First-principles data

At the r²SCAN level, Cu2InBSe4 [#82] shows a hole conductivity effective mass (directional harmonic mean) of 0.315 m₀. At the optB86b-vdW level, the strontium bismuth oxide Sr5Bi2O2 [#123] shows a hole conductivity effective mass (directional harmonic mean) of 0.173 m₀. According to SCAN+rVV10, Cs2CdSeS [#46] has a hole conductivity effective mass (directional harmonic mean) of 1.705 m₀ and an enthalpy of mixing ΔH_mix from the Ibam end members Cs2CdS2 and Cs2CdSe2 of 3.420 meV/atom. According to r²SCAN, LiGaS2 [I-42d] has a hole conductivity effective mass (directional harmonic mean) of 0.624 m₀. According to r²SCAN, Fr2CsI3Cl6 [#12] (remark: doubtful) has a hole conductivity effective mass (directional harmonic mean) of 1.552 m₀. At the HSE06 level, KLiZnTe2 [I-4m2] (remark: doubtful) shows a hole conductivity effective mass (directional harmonic mean) of 0.676 m₀. According to r²SCAN, Mg3Zn3SiO8 [C2/m] (remark: doubtful) has a hole conductivity effective mass (directional harmonic mean) of 0.867 m₀. According to optB88-vdW, the silver tantalum selenide Ag3TaSe4 [#215] has a hole conductivity effective mass (directional harmonic mean) of 0.679 m₀. At the LDA level, BiAs3S6 [Pmc21] shows a hole conductivity effective mass (directional harmonic mean) of 0.880 m₀. At the GGA-PBEsol level, MgCu2SiS4 [#121] shows a hole conductivity effective mass (directional harmonic mean) of 0.615 m₀, a shear modulus (VRH average) of 30.14 GPa, a VRH-averaged elastic modulus E of 80.77 GPa, an elastic constant C11 of 113.7 GPa and an elastic constant C12 of 76.90 GPa. According to LMBJ, CaAuO2 [C2/m] has a hole conductivity effective mass (directional harmonic mean) of 0.775 m₀. According to r2SCAN+D3(BJ), the lutetium scandium gallium nitride LuSc2Ga2N5 [#166] has a hole conductivity effective mass (directional harmonic mean) of 0.633 m₀. According to r2SCAN+rVV10, CaInSCl [#160] has a hole conductivity effective mass (directional harmonic mean) of 0.801 m₀. According to PBEsol+D3(BJ), ordered Mg0.5Zn0.5S0.25Te0.5Se0.25 [#6] has a hole conductivity effective mass (directional harmonic mean) of 0.488 m₀ and an enthalpy of mixing ΔH_mix from the Pmm2 end members Mg2Zn2STe3 and Mg2Zn2SSe3 of 3.244 meV/atom. At the LDA level, the strontium lanthanum lead oxide SrLa2PbO6 [#148] shows a hole conductivity effective mass (directional harmonic mean) of 1.134 m₀. According to SCAN, the sodium beryllium arsenide NaBeAs [#129] has a hole conductivity effective mass (directional harmonic mean) of 0.302 m₀ and a ΔE (vs. P63/mmc phase) of 25.28 meV/atom. At the HSEsol level, the beryllium manganese selenide BeMn3Se4 [#8] (remark: doubtful) shows a hole conductivity effective mass (directional harmonic mean) of 0.951 m₀. According to LDA, ordered Cd0.5Hg0.5PbS0.5Te1.5 [#6] (remark: doubtful) has a hole conductivity effective mass (directional harmonic mean) of 0.398 m₀. At the r²SCAN level, the sodium cadmium antimonide NaCdSb [#194] shows a hole conductivity effective mass (directional harmonic mean) of 0.093 m₀. According to r²SCAN, ScAsS3 [#161] has a hole conductivity effective mass (directional harmonic mean) of 1.167 m₀. According to WC, ordered Cs1.5Li1.5Sb [#166] (remark: doubtful) has a hole conductivity effective mass (directional harmonic mean) of 1.272 m₀. At the r2SCAN+SOC level, the calcium tin lead telluride CaSnPbTe3 [#44] (remark: doubtful) shows a hole conductivity effective mass (directional harmonic mean) of 0.152 m₀. At the SG4 level, the copper indium gallium telluride CuInGa4Te8 [#111] (remark: doubtful: the gap is so narrow that the bands may be inverted) shows a hole conductivity effective mass (directional harmonic mean) of 0.137 m₀. At the r2SCAN+D3(BJ)-ATM level, LuInSb2O8 [Cm] (remark: doubtful) shows a hole conductivity effective mass (directional harmonic mean) of 7.099 m₀.